Computed values

| crystal | space group | system | functional | remark | result | expt. |
|---|---|---|---|---|---|---|
| Ca₄SiP₄ | No. 137 | T = 600 K | r2SCAN | - | 50% quantile of the κ_L-weighted phonon frequency distribution for a 100 nm grain size 76 cm-1; 90% quantile of the κ_L-weighted phonon frequency distribution for a 100 nm grain size 167 cm-1 | - |
| monoclinic silicon diphosphate | - | - | r2SCAN | - | mean vibrational wavenumber of the Si sublattice 504 cm-1; mean vibrational wavenumber of the P sublattice 675 cm-1; mean vibrational wavenumber of the O sublattice 576 cm-1 | - |
| CsGdZnTe3 | Cmcm | - | r2SCAN+rVV10 | - | hull distance 0.0 meV atom⁻¹; E_coh 3.67 eV/atom; density 5.68 g/cm³; formation enthalpy with spin-orbit coupling -1.289 eV/atom | density 5.679 g/cm³ (orthorhombic, 153 K, calculated from X-ray cell) |
| ordered Mg₀.₂Zn₀.₈Se | No. 156 | - | r2SCAN | - | mean atomic volume 23.4 A^3/atom | - |
| AgFe(CO3)2 | R-3 | - | r2SCAN+U | - | formation enthalpy -1.39 eV/atom | - |
| La6Ge2RuS14 | P3 | - | r2SCAN | without LO-TO splitting | ω_max(Γ) 425 cm-1 | - |
| Ag₂Sn₃Te₄ | No. 12 | - | r2SCAN+rVV10 | - | minimum Ag–Te interatomic distance 2.84 Å; minimum Sn–Te interatomic distance 2.99 Å | - |
| MgAgP | No. 216 | - | r2SCAN | - | static dielectric constant κ 20.3 | - |